According to PBEsol+DMFT, NiAs-type PdSb has a largest screened d-shell local moment in the paramagnetic phase of 0.026 Bohr magnetons, a largest instantaneous d-shell moment m_inst of 0.727 Bohr magnetons and a ratio of the quasiparticle effective mass to the band mass of 1.016. At the PBEsol+DMFT level, Ti2I5Br [Amm2] (+2% biaxial strain in the (001) plane) shows a largest screened d-shell local moment in the paramagnetic phase of 0.747 Bohr magnetons, a largest instantaneous d-shell moment m_inst of 1.554 Bohr magnetons and a ratio of the quasiparticle effective mass to the band mass of 1.898. At the PBEsol+DMFT level, CuIrNiAl [No. 47] shows a largest screened d-shell local moment in the paramagnetic phase of 0.074 Bohr magnetons, a largest instantaneous d-shell moment m_inst of 0.959 Bohr magnetons and a ratio of the quasiparticle effective mass to the band mass of 1.167. At the PBEsol+DMFT level, ZrV2CrC4 [No. 160] shows a largest screened d-shell local moment in the paramagnetic phase of 0.681 Bohr magnetons, a largest instantaneous d-shell moment m_inst of 2.002 Bohr magnetons and a ratio of the quasiparticle effective mass to the band mass of 1.400. According to PBEsol+DMFT, Ni3P2 [No. 115] has a largest screened d-shell local moment in the paramagnetic phase of 0.062 Bohr magnetons, a largest instantaneous d-shell moment m_inst of 1.020 Bohr magnetons and a ratio of the quasiparticle effective mass to the band mass of 1.217. According to PBEsol+DMFT, Fe2CoMn3 [P2/m] (at 12 GPa) has a largest screened d-shell local moment in the paramagnetic phase of 0.703 Bohr magnetons, a largest instantaneous d-shell moment m_inst of 2.125 Bohr magnetons and a ratio of the quasiparticle effective mass to the band mass of 1.712. At the PBEsol+DMFT level, WNbO4 [No. 109] shows a largest screened d-shell local moment in the paramagnetic phase of 0.089 Bohr magnetons, a largest instantaneous d-shell moment m_inst of 1.430 Bohr magnetons and a ratio of the quasiparticle effective mass to the band mass of 1.039. At the PBEsol+DMFT level, Sr2WTiO6 [C2/m] (-2.4% uniaxial strain along [100], other dimensions held) shows a largest screened d-shell local moment in the paramagnetic phase of 0.087 Bohr magnetons, a largest instantaneous d-shell moment m_inst of 1.302 Bohr magnetons and a ratio of the quasiparticle effective mass to the band mass of 1.055. According to PBEsol+DMFT, Ta6HfRu [No. 139] has a largest screened d-shell local moment in the paramagnetic phase of 0.045 Bohr magnetons, a largest instantaneous d-shell moment m_inst of 1.537 Bohr magnetons and a ratio of the quasiparticle effective mass to the band mass of 1.009. According to PBEsol+DMFT, Mn3Pt [No. 115] (+4.5% biaxial strain parallel to (100)) has a largest screened d-shell local moment in the paramagnetic phase of 3.335 Bohr magnetons and a largest instantaneous d-shell moment m_inst of 3.548 Bohr magnetons. According to PBEsol+DMFT, Mn2TiS4 [No. 8] has a largest screened d-shell local moment in the paramagnetic phase of 4.338 Bohr magnetons and a largest instantaneous d-shell moment m_inst of 4.402 Bohr magnetons. At the PBEsol+DMFT level, MnCo5Zn6 [No. 65] shows a largest screened d-shell local moment in the paramagnetic phase of 3.150 Bohr magnetons and a largest instantaneous d-shell moment m_inst of 3.344 Bohr magnetons. At the PBEsol+DMFT level, V3S2Se4 [No. 156] (fixed Mo3S2Se4 cell) shows a largest screened d-shell local moment in the paramagnetic phase of 0.554 Bohr magnetons, a largest instantaneous d-shell moment m_inst of 1.859 Bohr magnetons and a ratio of the quasiparticle effective mass to the band mass of 1.575. At the PBEsol+DMFT level, Sr2CaRuO6 [No. 87] (under biaxial strain of -2.4% in the (001) plane, other dimensions fixed) shows a largest screened d-shell local moment in the paramagnetic phase of 1.416 Bohr magnetons and a largest instantaneous d-shell moment m_inst of 2.076 Bohr magnetons. According to PBEsol+DMFT, MnFe2CoNi [No. 42] (uniaxially strained by +1% along [010]) has a largest screened d-shell local moment in the paramagnetic phase of 1.756 Bohr magnetons and a largest instantaneous d-shell moment m_inst of 2.436 Bohr magnetons. According to PBEsol+DMFT, L12-ordered CoPt3 (uniaxially strained by +0.5% along [001]) has a largest screened d-shell local moment in the paramagnetic phase of 1.680 Bohr magnetons, a largest instantaneous d-shell moment m_inst of 1.946 Bohr magnetons and a ratio of the quasiparticle effective mass to the band mass of 3.387. At the PBEsol+DMFT level, SrMnSO6 [No. 149] shows a largest screened d-shell local moment in the paramagnetic phase of 2.954 Bohr magnetons and a largest instantaneous d-shell moment m_inst of 3.158 Bohr magnetons. According to PBEsol+DMFT, MnCuZn6 [No. 225] (remark: not the ground state) has a largest screened d-shell local moment in the paramagnetic phase of 2.314 Bohr magnetons and a largest instantaneous d-shell moment m_inst of 2.769 Bohr magnetons. According to PBEsol+DMFT, CoAg4Cu3 [No. 156] (+0.75% biaxial strain parallel to (10-10)) has a largest screened d-shell local moment in the paramagnetic phase of 1.656 Bohr magnetons and a largest instantaneous d-shell moment m_inst of 1.859 Bohr magnetons. At the PBEsol+DMFT level, TaMoCo4 [No. 164] shows a largest screened d-shell local moment in the paramagnetic phase of 0.443 Bohr magnetons, a largest instantaneous d-shell moment m_inst of 1.805 Bohr magnetons and a ratio of the quasiparticle effective mass to the band mass of 1.484. At the PBEsol+DMFT level, Ni2SiO4 spinel (pressurized to 10 GPa) shows a largest screened d-shell local moment in the paramagnetic phase of 1.867 Bohr magnetons and a largest instantaneous d-shell moment m_inst of 1.901 Bohr magnetons. According to PBEsol+DMFT, TaNbW6 [P4/mmm] has a largest screened d-shell local moment in the paramagnetic phase of 0.000 Bohr magnetons, a largest instantaneous d-shell moment m_inst of 1.692 Bohr magnetons and a ratio of the quasiparticle effective mass to the band mass of 1.007. At the PBEsol+DMFT level, PdSe5 [No. 12] shows a largest screened d-shell local moment in the paramagnetic phase of 0.000 Bohr magnetons and a largest instantaneous d-shell moment m_inst of 0.847 Bohr magnetons. According to PBEsol+DMFT, HfZrIr2Co2Cd2 [No. 115] (fixed HfZrIr2Co2In2 cell) has a largest screened d-shell local moment in the paramagnetic phase of 0.309 Bohr magnetons, a largest instantaneous d-shell moment m_inst of 1.466 Bohr magnetons and a ratio of the quasiparticle effective mass to the band mass of 1.545. At the PBEsol+DMFT level, La4Co3Zn [No. 25] shows a largest screened d-shell local moment in the paramagnetic phase of 0.532 Bohr magnetons, a largest instantaneous d-shell moment m_inst of 1.541 Bohr magnetons and a ratio of the quasiparticle effective mass to the band mass of 1.422. According to PBEsol+DMFT, D022 NbPd3 (-1.5% biaxial strain parallel to (110)) has a largest screened d-shell local moment in the paramagnetic phase of 0.163 Bohr magnetons, a largest instantaneous d-shell moment m_inst of 1.769 Bohr magnetons and a ratio of the quasiparticle effective mass to the band mass of 1.148. According to PBEsol+DMFT, Y2Mo2O7 [No. 227] (+2% biaxial strain parallel to (001)) has a largest screened d-shell local moment in the paramagnetic phase of 1.699 Bohr magnetons, a largest instantaneous d-shell moment m_inst of 2.158 Bohr magnetons and a ratio of the quasiparticle effective mass to the band mass of 4.402. According to PBEsol+DMFT, La2NiO4 [I4/mmm] has a largest screened d-shell local moment in the paramagnetic phase of 1.824 Bohr magnetons and a largest instantaneous d-shell moment m_inst of 1.879 Bohr magnetons. According to PBEsol+DMFT, V2Pd2GeSi [No. 26] has a largest screened d-shell local moment in the paramagnetic phase of 1.222 Bohr magnetons, a largest instantaneous d-shell moment m_inst of 2.270 Bohr magnetons and a ratio of the quasiparticle effective mass to the band mass of 2.313. At the PBEsol+DMFT level, HfFe2Pd9 [P4/mmm] (+2% biaxial strain in the (110) plane) shows a largest screened d-shell local moment in the paramagnetic phase of 3.038 Bohr magnetons and a largest instantaneous d-shell moment m_inst of 3.139 Bohr magnetons. According to PBEsol+DMFT, MnFeCo6 [No. 139] has a largest screened d-shell local moment in the paramagnetic phase of 1.426 Bohr magnetons, a largest instantaneous d-shell moment m_inst of 2.492 Bohr magnetons and a ratio of the quasiparticle effective mass to the band mass of 2.103. According to PBEsol+DMFT, Sr2CuSb2O8 [No. 12] (fixed Sr2CuP2O8 cell) has a largest screened d-shell local moment in the paramagnetic phase of 0.817 Bohr magnetons and a largest instantaneous d-shell moment m_inst of 0.927 Bohr magnetons.